{"compound": "triclinic NiVO3", "space_group": "P-1", "method": "r²SCAN+U", "density [g/cc]": 5.32, "ΔE vs. competing phases [meV per atom]": 14}